First-principles data

## CuAl$_{2}$ [I4/mcm, no. 140], I at a vacancy trap on the Cu sublattice
RPBE on rescaled r²SCAN geometries results
remark: not checked against measurements; the small cell strains the interstitial, raising its energy
log10 of the vacancy concentration per host atom required to trap 50% of the I at 100 °C: -25.8
log10 of the vacancy concentration per host atom required to trap 50% of the I at 400 °C: -14.6
log10 of the vacancy concentration per host atom required to trap 50% of the I at 800 °C: -9.4

## Rh [Fm$\bar{3}$m, no. 225], vacancy-trapped iodine
RPBE on rescaled r²SCAN geometries results
remark: not checked against measurements; the small cell strains the interstitial, raising its energy
log10 of the vacancy concentration per host atom required to trap 50% of the I at 100 °C: -95.5
log10 of the vacancy concentration per host atom required to trap 50% of the I at 400 °C: -52.9
log10 of the vacancy concentration per host atom required to trap 50% of the I at 800 °C: -33.1